Relaxed structures from a DFT study of C on O's site next to Y on Hf's site in HfO2 (P21/c)

They can include metastable forms and reference structures, such as a clean host or a free molecule. Learned potentials proposed many of the starting structures, and made any amorphous part.

A periodic cell (CHf47O95Y, charge +3), relaxed in r2SCAN:
144
Lattice="-4.2421 10.3633 -5.2226 4.2421 10.3633 5.2226 11.0983 -5.1817 -5.2226" pbc="T T T"
Y 7.678 7.711 -8.928
O 6.091 6.455 -7.831
O 6.645 3.939 -7.721
O 6.592 9.187 -7.694
C 8.791 5.73 -7.481
O 3.317 6.96 -6.996
O 8.442 1.911 -6.93
Hf 5.051 2.772 -6.769
O 9.231 4.769 -6.738
Hf -0.012 8.01 -6.743
Hf 5.02 8.05 -6.743
Hf 7.289 0.241 -6.313
Hf 2.194 5.396 -6.327
Hf 2.211 10.615 -6.341
Hf 7.298 10.587 -6.3
Hf 6.926 5.405 -6.225
O 9.009 -0.807 -6.098
O 3.925 9.579 -6.055
O 3.961 4.351 -6.042
O 9.001 9.373 -6.027
O -1.193 9.598 -5.949
O 10.872 1.362 -5.354
O 10.975 -3.914 -5.345
O 5.711 1.362 -5.324
O 0.627 6.514 -5.328
O 5.599 6.575 -5.253
O 10.839 6.576 -5.324
O 0.609 11.667 -5.303
O 5.742 11.72 -5.35
O 10.85 11.709 -5.33
O 1.202 8.993 -5.153
O 6.204 3.866 -5.083
O 6.221 9.041 -5.104
O 8.069 6.12 -4.647
O 8.014 0.882 -4.41
O 2.893 5.97 -4.378
O 2.924 11.22 -4.405
O 8.062 11.224 -4.425
Hf 9.725 -0.164 -4.159
Hf 4.588 4.936 -4.056
Hf 9.796 5.085 -4.085
Hf -0.238 10.051 -4.126
Hf 9.771 10.148 -4.127
Hf 4.662 10.16 -4.129
Hf 9.774 15.327 -4.133
Hf 6.863 2.394 -3.686
Hf 11.955 2.384 -3.725
Hf 1.82 7.523 -3.709
Hf 6.863 7.585 -3.68
Hf 12.018 7.586 -3.67
Hf 6.868 12.741 -3.719
Hf 1.812 12.75 -3.694
Hf 12.021 12.753 -3.71
O -1.459 8.442 -3.578
O 8.592 -1.718 -3.453
O 8.58 3.551 -3.528
O 3.527 8.6 -3.457
O -2.11 10.954 -3.527
O 3.46 3.41 -3.38
O 8.587 8.65 -3.404
O 3.521 13.815 -3.429
O 8.606 13.799 -3.449
O -1.489 13.75 -3.323
O 10.391 1.308 -2.753
O 5.292 1.271 -2.705
O 0.208 6.425 -2.704
O 5.306 6.423 -2.696
O 10.423 6.45 -2.709
O 0.261 11.614 -2.692
O 5.302 11.619 -2.727
O 10.439 11.615 -2.72
O 5.276 16.822 -2.72
O 5.793 -1.23 -2.516
O 0.695 3.922 -2.516
O 5.769 3.915 -2.476
O 10.916 3.961 -2.524
O 0.774 9.091 -2.526
O 5.807 9.098 -2.495
O 10.901 9.107 -2.505
O 0.788 14.331 -2.455
O 5.825 14.302 -2.516
O 7.65 6.851 -1.858
O 12.708 1.715 -1.818
O 7.623 1.774 -1.82
O 2.513 6.9 -1.794
O 12.733 6.931 -1.777
O 2.513 12.123 -1.759
O 7.598 12.08 -1.808
O 2.487 17.347 -1.759
O 2.436 1.725 -1.677
Hf -0.816 7.895 -1.632
Hf -0.882 2.821 -1.529
Hf 4.199 2.775 -1.485
Hf 9.356 2.835 -1.546
Hf 4.235 7.971 -1.52
Hf 9.327 8.009 -1.512
Hf 4.25 13.177 -1.522
Hf -0.676 13.282 -1.486
Hf 1.341 5.379 -1.078
Hf 6.44 5.382 -1.082
Hf 11.574 5.404 -1.067
Hf 1.347 10.597 -1.083
Hf 6.423 10.572 -1.076
Hf 1.383 15.817 -1.057
O 3.04 4.296 -0.769
O 8.174 4.324 -0.822
O 13.306 4.325 -0.81
O 3.035 9.493 -0.833
O 8.136 9.481 -0.786
O 3.096 14.724 -0.821
O 4.867 6.501 -0.102
O 9.999 6.533 -0.107
O 4.85 11.685 -0.114
O 0.156 3.926 0.029
O 0.04 9.075 0.04
O 5.36 3.829 0.131
O 10.49 3.858 0.092
O 5.346 9.013 0.105
O 10.471 9.06 0.1
O 5.386 14.185 0.101
O 0.294 14.256 0.122
O 0.3 19.4 0.116
O 2.038 6.006 0.845
O 7.191 6.058 0.811
O 12.311 6.054 0.829
O 2.012 11.188 0.829
O 7.156 11.224 0.836
O 2.04 16.345 0.885
Hf 3.795 4.973 1.102
Hf 8.916 4.977 1.08
Hf 3.758 10.134 1.06
Hf 8.892 10.163 1.095
Hf 3.815 15.32 1.075
Hf 6.01 7.551 1.511
Hf 11.101 7.575 1.515
Hf 5.975 12.726 1.533
O 2.582 8.62 1.774
O 7.701 8.674 1.84
O 2.658 13.777 1.779
O 4.44 6.444 2.505
O 4.411 11.596 2.478
O 4.885 9.09 2.683
Hf 3.318 7.952 3.686
Hf 5.504 10.482 4.017

A periodic cell (CHf47O95Y, charge +2, net moment 1 μB), relaxed in r2SCAN:
144
Lattice="-4.2421 10.3633 -5.2226 4.2421 10.3633 5.2226 11.0983 -5.1817 -5.2226" pbc="T T T"
Y 7.694 7.685 -8.927
O 6.118 6.432 -7.835
O 6.644 3.917 -7.731
O 6.593 9.175 -7.692
C 8.973 6.003 -7.317
O 3.329 6.946 -7
O 8.431 1.892 -6.923
Hf 5.057 2.776 -6.765
Hf -0.025 8.018 -6.724
Hf 5.038 8.03 -6.735
O 9.173 4.82 -6.549
Hf 7.286 0.234 -6.312
Hf 2.193 5.4 -6.318
Hf 7.03 5.378 -6.268
Hf 2.202 10.611 -6.326
Hf 7.296 10.584 -6.303
O 9.004 -0.819 -6.09
O 3.917 9.556 -6.051
O 3.944 4.336 -6.037
O 8.984 9.372 -6.03
O -1.217 9.6 -5.933
O 10.963 -3.915 -5.354
O 5.74 11.719 -5.353
O 5.71 1.355 -5.322
O 10.856 1.364 -5.348
O 0.623 6.519 -5.32
O 5.645 6.553 -5.274
O 10.886 6.564 -5.308
O 0.603 11.679 -5.303
O 10.844 11.7 -5.333
O 6.219 3.857 -5.103
O 1.168 9.01 -5.135
O 6.216 9.039 -5.1
O 8.055 6.115 -4.565
O 8.009 0.862 -4.402
O 2.905 5.995 -4.382
O 2.936 11.234 -4.415
O 8.061 11.224 -4.427
Hf 9.73 -0.176 -4.154
Hf 4.609 4.947 -4.083
Hf 9.789 5.081 -4.129
Hf -0.305 10.089 -4.089
Hf 9.772 10.138 -4.134
Hf 4.658 10.16 -4.13
Hf 9.78 15.325 -4.132
Hf 6.867 2.39 -3.692
Hf 11.955 2.387 -3.725
Hf 1.799 7.539 -3.702
Hf 6.861 7.577 -3.684
Hf 12.013 7.58 -3.679
Hf 6.871 12.738 -3.72
Hf 1.812 12.76 -3.693
Hf 12.014 12.751 -3.703
O 8.597 3.522 -3.544
O -1.484 8.455 -3.533
O -2.129 10.978 -3.451
O 8.598 -1.733 -3.449
O 3.469 3.42 -3.389
O 3.512 8.615 -3.448
O 8.582 8.655 -3.398
O -1.495 13.774 -3.359
O 3.527 13.825 -3.426
O 8.604 13.802 -3.446
O 10.395 1.299 -2.75
O 5.292 1.27 -2.702
O 0.19 6.441 -2.692
O 5.301 6.429 -2.703
O 10.415 6.446 -2.72
O 0.321 11.611 -2.705
O 5.307 11.623 -2.73
O 10.432 11.606 -2.721
O 5.274 16.824 -2.713
O 5.789 -1.236 -2.504
O 0.694 3.93 -2.517
O 5.78 3.921 -2.49
O 10.914 3.957 -2.525
O 0.748 9.102 -2.514
O 5.798 9.106 -2.491
O 10.902 9.102 -2.501
O 0.769 14.307 -2.461
O 5.832 14.306 -2.514
O 12.71 1.713 -1.816
O 7.621 1.77 -1.82
O 2.507 6.911 -1.794
O 7.634 6.875 -1.834
O 12.733 6.924 -1.779
O 2.544 12.115 -1.764
O 7.604 12.076 -1.809
O 2.482 17.333 -1.751
O 2.438 1.732 -1.678
Hf 9.354 2.833 -1.553
Hf -0.848 7.94 -1.6
Hf -0.884 2.822 -1.53
Hf 4.202 2.786 -1.49
Hf 4.236 7.973 -1.521
Hf 9.327 8.005 -1.513
Hf -0.753 13.217 -1.51
Hf 4.257 13.182 -1.52
Hf 1.256 0.125 -1.202
Hf 1.331 5.392 -1.078
Hf 6.441 5.387 -1.086
Hf 11.571 5.4 -1.076
Hf 1.363 10.602 -1.083
Hf 6.428 10.573 -1.076
Hf 1.361 15.786 -1.062
O 3.045 4.313 -0.786
O 8.177 4.329 -0.828
O 13.301 4.32 -0.811
O 3.048 9.494 -0.827
O 8.14 9.482 -0.78
O 3.091 14.72 -0.815
O 4.874 6.508 -0.105
O 10 6.529 -0.108
O 4.865 11.691 -0.114
O 0.16 3.925 0.028
O 5.366 3.838 0.12
O 10.489 3.855 0.091
O 5.357 9.014 0.11
O 0.094 9.061 0.057
O 10.468 9.052 0.108
O 0.27 14.237 0.12
O 5.383 14.195 0.107
O 0.29 19.391 0.108
O 2.041 6.017 0.837
O 12.311 6.049 0.828
O 7.193 6.057 0.815
O 2.045 11.201 0.83
O 7.162 11.226 0.841
O 2.03 16.343 0.883
Hf 3.798 4.972 1.098
Hf 8.921 4.979 1.081
Hf 3.769 10.133 1.063
Hf 8.895 10.16 1.102
Hf 3.805 15.329 1.084
Hf 6.014 7.546 1.518
Hf 11.106 7.57 1.521
Hf 5.984 12.735 1.534
O 2.59 8.62 1.778
O 2.653 13.784 1.785
O 7.696 8.678 1.854
O 4.441 6.439 2.504
O 4.419 11.601 2.475
O 4.889 9.09 2.688
Hf 3.319 7.95 3.689

A periodic cell (CHf47O95Y, net moment 1 μB), relaxed in r2SCAN:
144
Lattice="-4.2421 10.3633 -5.2226 4.2421 10.3633 5.2226 11.0983 -5.1817 -5.2226" pbc="T T T"
Y 7.729 7.598 -8.885
O 6.085 6.35 -7.883
O 6.629 3.841 -7.765
O 6.591 9.183 -7.672
O 8.477 1.706 -7.034
O 3.357 6.921 -7.007
Hf 5.042 2.765 -6.756
Hf 0 7.996 -6.742
Hf 5.092 7.988 -6.729
Hf 7.11 5.264 -6.359
Hf 7.294 0.211 -6.312
Hf 2.198 5.402 -6.311
Hf 2.192 10.585 -6.309
Hf 7.312 10.613 -6.308
C 8.452 6.938 -6.237
O 8.985 -0.879 -6.023
O 3.93 4.323 -6.029
O 8.97 4.285 -6.032
O -1.173 9.489 -6.038
O 3.908 9.5 -6.031
O 9.089 9.61 -6.047
O 10.804 -3.885 -5.372
O 5.716 1.329 -5.333
O 10.849 1.365 -5.335
O 0.63 6.517 -5.332
O 5.716 6.498 -5.26
O 10.954 6.522 -5.32
O 0.624 11.699 -5.324
O 5.722 11.718 -5.342
O 10.868 11.707 -5.327
O 6.196 3.834 -5.069
O 1.14 9.027 -5.11
O 6.214 9.051 -5.102
O 8.293 6.423 -4.861
O 8.043 0.902 -4.419
O 2.916 6.037 -4.391
O -2.176 11.119 -4.368
O 2.935 11.242 -4.416
O 8.03 11.244 -4.401
Hf 9.821 4.962 -4.192
Hf 9.749 15.316 -4.162
Hf 9.751 -0.198 -4.133
Hf 4.618 4.963 -4.096
Hf -0.45 10.149 -4.126
Hf 4.636 10.158 -4.138
Hf 9.758 10.169 -4.132
Hf 6.858 2.374 -3.682
Hf 11.996 2.375 -3.704
Hf 1.751 7.562 -3.689
Hf 6.832 7.616 -3.706
Hf 12.02 7.551 -3.687
Hf 6.843 12.743 -3.71
Hf 11.992 12.72 -3.71
Hf 1.765 12.758 -3.692
O 8.599 -1.738 -3.42
O 3.469 3.445 -3.399
O 8.52 3.603 -3.409
O -1.613 8.599 -3.434
O 3.486 8.635 -3.417
O 8.558 8.692 -3.411
O 3.506 13.822 -3.42
O 8.561 13.812 -3.425
O -1.506 13.811 -3.296
O 10.412 6.436 -2.758
O 5.298 1.257 -2.716
O 10.399 1.306 -2.742
O 0.193 6.433 -2.716
O 5.296 6.446 -2.705
O 0.206 11.637 -2.701
O 5.293 11.603 -2.721
O 10.399 11.604 -2.719
O 5.307 16.8 -2.73
O 5.801 -1.25 -2.502
O 0.695 3.921 -2.499
O 5.769 3.929 -2.479
O 10.897 3.94 -2.529
O 0.683 9.108 -2.487
O 5.808 9.082 -2.503
O 10.893 9.093 -2.498
O 0.821 14.348 -2.503
O 5.806 14.29 -2.498
O 7.69 6.773 -1.977
O 2.492 1.721 -1.774
O 7.624 1.729 -1.817
O 12.707 1.762 -1.799
O 2.499 6.909 -1.782
O 12.716 6.913 -1.795
O 2.523 12.097 -1.798
O 7.59 12.07 -1.801
O 2.524 17.271 -1.812
Hf 9.337 7.982 -1.552
Hf -0.888 2.81 -1.507
Hf 4.207 2.804 -1.499
Hf 9.332 2.835 -1.538
Hf -0.916 7.991 -1.533
Hf 4.212 7.976 -1.511
Hf 4.237 13.177 -1.517
Hf -0.774 13.244 -1.437
Hf 1.329 0.206 -1.052
Hf 1.31 5.393 -1.074
Hf 6.435 5.393 -1.091
Hf 11.543 5.403 -1.103
Hf 1.362 10.589 -1.098
Hf 6.427 10.564 -1.077
Hf 1.365 15.789 -1.082
O 3.028 4.298 -0.768
O 8.135 4.293 -0.783
O 13.251 4.308 -0.827
O 8.13 9.442 -0.798
O 3.069 9.503 -0.811
O 3.078 14.685 -0.801
O 4.875 6.516 -0.105
O 9.972 6.52 -0.134
O 4.873 11.693 -0.11
O 5.359 3.85 0.114
O 0.184 3.914 0.066
O 10.464 3.856 0.095
O 5.368 9.024 0.114
O 10.463 9.029 0.112
O 0.233 9.052 0.111
O 0.278 14.233 0.138
O 5.379 14.202 0.116
O 0.234 19.378 0.104
O 2.052 6.023 0.84
O 12.269 6.037 0.806
O 7.206 6.093 0.767
O 2.102 11.225 0.825
O 7.181 11.225 0.808
O 2.087 16.403 0.817
Hf 3.797 4.958 1.12
Hf 8.9 4.97 1.082
Hf 3.804 10.148 1.103
Hf 8.897 10.136 1.091
Hf 3.809 15.323 1.097
Hf 6.006 7.563 1.527
Hf 11.118 7.557 1.518
Hf 5.995 12.725 1.536
O 2.623 8.632 1.788
O 7.726 8.644 1.811
O 2.627 13.822 1.811
O 4.43 6.457 2.508
O 4.436 11.621 2.5
O 4.932 9.11 2.731
Hf 3.357 7.99 3.697
